| Crystal | System | Functional | Remark | Quadrupole coupling C_Q of ⁶⁷Zn [MHz] |
|---|---|---|---|---|
| low-density a-InGaZnO$_{4}$ model with ρ = 5.24 g·cm⁻³ | Zn atom (bonded to 4 O; 2.41 Å from the defect) at interstitial H (charge +1; as a hydroxyl; nearest metals Zn at 2.4 Å, Zn at 2.4 Å, In at 2.7 Å, In at 2.7 Å and In at 2.7 Å) | HSE06 on r2SCAN geometries | such values missed their lab check; a learned potential made the glass | 19.0 |